{"compound": "Ag3CuSe2", "space_group": "R32", "observed": "Ag1.5Cu0.5Se (alloy, fcc, Fm-3m): density = 7.9 g/cm³ (573 K, X-ray diffraction)", "method": "r2SCAN", "lattice parameter along the a axis [Å]": 7.271, "unit-cell edge length c [Å]": 8.343, "D_calc [g cm⁻³]": 7.109, "mean nearest-neighbour (NN) spacing [Å]": 2.511, "minimum pair distance r_min around Ag sites [Å]": 2.722}